{"compound": "LiNaS2", "space_group": "C2/m, #12", "method": "DFT-PBEsol", "elastic Debye temperature θ_D [K]": 386.0}
{"compound": "Li2N2S3O3", "space_group": "C2", "method": "MACE-MPA-0 (machine-learned potential)", "elastic Debye temperature θ_D [K]": 313.7}
{"compound": "K2BiSbO6", "space_group": "R3", "method": "DFT (LDA)", "elastic Debye temperature θ_D [K]": 322.8}
{"compound": "LiAg2Br3", "space_group": "Cmmm", "method": "WC", "elastic Debye temperature θ_D [K]": 177.2}
{"compound": "Ba3Zr2TiO9", "space_group": "P-3m1", "method": "DFT-PBE", "elastic Debye temperature θ_D [K]": 537.1}
{"compound": "Al2As2GaIn3Sb4", "space_group": "C2, #5", "method": "MACE-MPA-0 (machine-learned potential)", "elastic Debye temperature θ_D [K]": 183.4}
{"compound": "Bi3Li4Mg", "space_group": "I4/mmm, #139", "method": "PET-OMat-S (machine-learned potential)", "elastic Debye temperature θ_D [K]": 190.2}
{"compound": "O8SnTi3", "space_group": "C222, #21", "method": "rigid-ion Morse (force field)", "elastic Debye temperature θ_D [K]": 586.9}
{"compound": "GeNa2S3", "space_group": "Cmc21, #36", "method": "MACE-MPA-0 (machine-learned potential)", "elastic Debye temperature θ_D [K]": 250.4}
{"compound": "CsF6TiTl", "space_group": "P3m1, #156", "method": "PET-MAD-S 1.6 (machine-learned potential)", "elastic Debye temperature θ_D [K]": 197.1}
{"compound": "C5Hf2Ti6", "space_group": "R-3m, #166", "method": "SevenNet-l3i5 (machine-learned potential)", "elastic Debye temperature θ_D [K]": 489.9}
{"compound": "Ag4CGeS6", "space_group": "Cm, #8", "method": "DFT-PBE", "elastic Debye temperature θ_D [K]": 154.6}
{"compound": "Pt2Cu2Te3S", "space_group": "I4/mmm", "method": "SevenNet-l3i5 (machine-learned potential)", "elastic Debye temperature θ_D [K]": 216.0}
{"compound": "As2GaIn2P", "space_group": "Cm, #8", "method": "PET-MAD-S 1.6 (machine-learned potential)", "elastic Debye temperature θ_D [K]": 279.4}
{"compound": "Cd3Nb2P3Sb", "space_group": "R3m, #160", "method": "PET-OMAD-S (machine-learned potential)", "elastic Debye temperature θ_D [K]": 231.9}
{"compound": "MoW6", "space_group": "C2/m, #12", "method": "DFT-PBEsol", "elastic Debye temperature θ_D [K]": 384.8}
{"compound": "BePdF6", "space_group": "R-3", "method": "DFT-PBE", "elastic Debye temperature θ_D [K]": 455.7}
{"compound": "Li4Na3O4Rb", "space_group": "Pm, #6", "method": "SevenNet-0 (machine-learned potential)", "elastic Debye temperature θ_D [K]": 362.9}
{"compound": "O8WZr3", "space_group": "P1, #1", "method": "PET-OMat-S (machine-learned potential)", "elastic Debye temperature θ_D [K]": 527.2}
{"compound": "L12 Pd3Pt", "method": "WC", "elastic Debye temperature θ_D [K]": 276.3}
{"compound": "CaCd2Mg2O6Zn", "space_group": "Cm, #8", "method": "DFT-PBEsol", "elastic Debye temperature θ_D [K]": 337.2}
{"compound": "MgHfAs2", "space_group": "I-42d", "method": "DFT-PBEsol", "elastic Debye temperature θ_D [K]": 157.6}
{"compound": "BaO6SrTiZr", "space_group": "F-43m, #216", "method": "SevenNet-l3i5+D3(BJ) (machine-learned potential)", "elastic Debye temperature θ_D [K]": 555.2}
{"compound": "AlAs2In5Sb4", "space_group": "Pm, #6", "method": "PET-OMAD-S (machine-learned potential)", "elastic Debye temperature θ_D [K]": 211.6}